Computed values

- C12H18MoN4O4 (Cc): r²SCAN+rVV10 hole effective mass along a 2.6 m_e, b-axis hole mass m_h,b 8.6 m_e
- ZnAlON (Pca21): r2SCAN hole effective mass along a 1.3 m_e, hole effective mass along the c axis 1.5 m_e, b-axis hole mass m_h,b 42 m_e